Task: estimate the a learned potential, which relaxed it where DFT didn't result for Ba2AgBi3 in I4mm.
Answer: relaxed volume (MLIP only) 34.08 Å3/atom, formation energy after relaxation with a machine-learned potential only -0.699 eV per atom and ML-potential energy above competing phases at the potential's own optimised structure 71 meV/atom

Task: estimate the a learned potential, which relaxed it where DFT didn't result for MgZnMo3N5 in R3m.
Answer: relaxed volume (MLIP only) 9.98 Å3/atom, formation energy after relaxation with a machine-learned potential only -0.568 eV per atom and ML-potential energy above competing phases at the potential's own optimised structure 42 meV/atom

Task: estimate the a learned potential, which relaxed it where DFT didn't result for orthorhombic B2 Hf4 Mo1 in #65.
Answer: relaxed volume (MLIP only) 15.81 Å3/atom, formation energy after relaxation with a machine-learned potential only -0.410 eV per atom and ML-potential energy above competing phases at the potential's own optimised structure 82 meV/atom

Task: estimate the a learned potential, which relaxed it where DFT didn't result for NaPtSi in Pnma.
Answer: relaxed volume (MLIP only) 16.69 Å3/atom, formation energy after relaxation with a machine-learned potential only -0.477 eV per atom and ML-potential energy above competing phases at the potential's own optimised structure 29 meV/atom

Q: What does a learned potential, which relaxed it where DFT didn't give for HfTiPdH2 in I4mm?
A: The relaxed volume (MLIP only) is 11.43 Å3/atom, the formation energy after relaxation with a machine-learned potential only is -0.517 eV per atom and the ML-potential energy above competing phases at the potential's own optimised structure is 63 meV/atom.

Q: What does a learned potential, which relaxed it where DFT didn't give for Tc3C in P63/mmc?
A: The relaxed volume (MLIP only) is 12.09 Å3/atom, the formation energy after relaxation with a machine-learned potential only is 0.109 eV per atom and the ML-potential energy above competing phases at the potential's own optimised structure is 170 meV/atom.

Q: What does a learned potential, which relaxed it where DFT didn't give for orthorhombic Ga1 Nb5 Sc1 Si3 in #38?
A: The relaxed volume (MLIP only) is 16.25 Å3/atom, the formation energy after relaxation with a machine-learned potential only is -0.647 eV per atom and the ML-potential energy above competing phases at the potential's own optimised structure is 54 meV/atom.

Task: estimate the a learned potential, which relaxed it where DFT didn't result for monoclinic Ge1 O5 Sb2 in #9.
Answer: relaxed volume (MLIP only) 14.42 Å3/atom, formation energy after relaxation with a machine-learned potential only -1.631 eV per atom and ML-potential energy above competing phases at the potential's own optimised structure 51 meV/atom

Q: What does a learned potential, which relaxed it where DFT didn't give for hexagonal Al1 B1 Be1 in #194?
A: The relaxed volume (MLIP only) is 9.57 Å3/atom, the formation energy after relaxation with a machine-learned potential only is 0.180 eV per atom and the ML-potential energy above competing phases at the potential's own optimised structure is 286 meV/atom.

Task: estimate the a learned potential, which relaxed it where DFT didn't result for tetragonal Cs1 Nb1 O3 in #99.
Answer: relaxed volume (MLIP only) 17.58 Å3/atom, formation energy after relaxation with a machine-learned potential only -2.670 eV per atom and ML-potential energy above competing phases at the potential's own optimised structure 60 meV/atom

Q: What does a learned potential, which relaxed it where DFT didn't give for orthorhombic Co1 Ge2 Zr1 in #71?
A: The relaxed volume (MLIP only) is 15.73 Å3/atom, the formation energy after relaxation with a machine-learned potential only is -0.556 eV per atom and the ML-potential energy above competing phases at the potential's own optimised structure is 65 meV/atom.

Task: estimate the a learned potential, which relaxed it where DFT didn't result for La3Ir2C2Br2 in Immm.
Answer: relaxed volume (MLIP only) 22.08 Å3/atom, formation energy after relaxation with a machine-learned potential only -1.022 eV per atom and ML-potential energy above competing phases at the potential's own optimised structure 78 meV/atom

Task: estimate the a learned potential, which relaxed it where DFT didn't result for trigonal I1 Os1 Y1 in #164.
Answer: relaxed volume (MLIP only) 28.88 Å3/atom, formation energy after relaxation with a machine-learned potential only -0.853 eV per atom and ML-potential energy above competing phases at the potential's own optimised structure 62 meV/atom

Q: What does a learned potential, which relaxed it where DFT didn't give for hexagonal H1 S1 Sc2 in #194?
A: The relaxed volume (MLIP only) is 14.80 Å3/atom, the formation energy after relaxation with a machine-learned potential only is -1.116 eV per atom and the ML-potential energy above competing phases at the potential's own optimised structure is 195 meV/atom.

Task: estimate the a learned potential, which relaxed it where DFT didn't result for hexagonal La3 Ni1 Pd4 in #174.
Answer: relaxed volume (MLIP only) 21.34 Å3/atom, formation energy after relaxation with a machine-learned potential only -0.738 eV per atom and ML-potential energy above competing phases at the potential's own optimised structure 30 meV/atom

Task: estimate the a learned potential, which relaxed it where DFT didn't result for tetragonal Ca1 H8 Re1 in #82.
Answer: relaxed volume (MLIP only) 9.10 Å3/atom, formation energy after relaxation with a machine-learned potential only -0.066 eV per atom and ML-potential energy above competing phases at the potential's own optimised structure 140 meV/atom

Task: estimate the a learned potential, which relaxed it where DFT didn't result for orthorhombic B1 Mg1 Pt1 in #65.
Answer: relaxed volume (MLIP only) 14.14 Å3/atom, formation energy after relaxation with a machine-learned potential only -0.154 eV per atom and ML-potential energy above competing phases at the potential's own optimised structure 404 meV/atom

Q: What does a learned potential, which relaxed it where DFT didn't give for La6Mg2Cu in P-62m?
A: The relaxed volume (MLIP only) is 31.29 Å3/atom, the formation energy after relaxation with a machine-learned potential only is -0.050 eV per atom and the ML-potential energy above competing phases at the potential's own optimised structure is 42 meV/atom.

Task: estimate the a learned potential, which relaxed it where DFT didn't result for tetragonal H4 Ni1 Ta5 in #115.
Answer: relaxed volume (MLIP only) 11.08 Å3/atom, formation energy after relaxation with a machine-learned potential only -0.097 eV per atom and ML-potential energy above competing phases at the potential's own optimised structure 123 meV/atom

Task: estimate the a learned potential, which relaxed it where DFT didn't result for rhombohedral Au3 Ge1 Na2 in #166.
Answer: relaxed volume (MLIP only) 19.06 Å3/atom, formation energy after relaxation with a machine-learned potential only -0.216 eV per atom and ML-potential energy above competing phases at the potential's own optimised structure 29 meV/atom

Task: estimate the a learned potential, which relaxed it where DFT didn't result for orthorhombic P1 V2 Zr1 in #63.
Answer: relaxed volume (MLIP only) 15.13 Å3/atom, formation energy after relaxation with a machine-learned potential only -0.855 eV per atom and ML-potential energy above competing phases at the potential's own optimised structure 50 meV/atom

Task: estimate the a learned potential, which relaxed it where DFT didn't result for cubic Ba2 In1 O6 Te1 in #225.
Answer: relaxed volume (MLIP only) 14.51 Å3/atom, formation energy after relaxation with a machine-learned potential only -2.254 eV per atom and ML-potential energy above competing phases at the potential's own optimised structure 80 meV/atom

Task: estimate the a learned potential, which relaxed it where DFT didn't result for tetragonal Ca1 Cu2 Y5 Zn2 in #123.
Answer: relaxed volume (MLIP only) 24.60 Å3/atom, formation energy after relaxation with a machine-learned potential only -0.203 eV per atom and ML-potential energy above competing phases at the potential's own optimised structure 47 meV/atom

Q: What does a learned potential, which relaxed it where DFT didn't give for NiGe2P3 in Imm2?
A: The relaxed volume (MLIP only) is 18.24 Å3/atom, the formation energy after relaxation with a machine-learned potential only is -0.166 eV per atom and the ML-potential energy above competing phases at the potential's own optimised structure is 58 meV/atom.